First-principles data

At the rVV10 level, a sheet of Ni3GaTe2 (P63/mmc) (1 layer) shows a cleavage energy Ecl of 0.6 J/m2.
According to r2SCAN+D3(BJ), a sheet of ZrCu2S3 (No. 11) (3-layer stack) has a cleavage energy Ecl of 0.4 J/m2.
According to rVV10, a sheet of MoWNbSe6 (No. 8) (2-layer stack) has a cleavage energy Ecl of 0.5 J/m2.
According to HSE06+D3, a sheet of Hf3ZrS8 (R-3m) (2 layers) has a cleavage energy Ecl of 0.2 J/m2.